First-principles data

OH-terminated amorphous SiO2 (4.1 OH nm⁻²), reaction [C2H3O2]* + Ru(cymene)(chd) → [C2H3O2]Ru(cymene)* + chd (Ru(cymene)(chd) = (1,3-cyclohexadiene)(p-cymene)ruthenium) at a full inhibitor layer of acetic acid (bound by AcOH + OH* → C2H3O2* + H2O; 3.4 per nm²), 1.45 nm² slab cell, gas phase at 10 Pa by transition-state theory on HSE06-D3(BJ)//r2SCAN+rVV10 (remark: not checked against measurements; from a constrained structure, not a true saddle; one patch of a glass that a learned potential made; the products lie above the transition state; the slab has a lower form; with estimated vibrations) => Arrhenius activation energy for reaction from the adsorbed state (250 °C) 3.17 eV, log10(k/s⁻¹) from the adsorbed state at 250 °C -18.3, log10 of the reaction probability per surface collision at 250 °C -32.6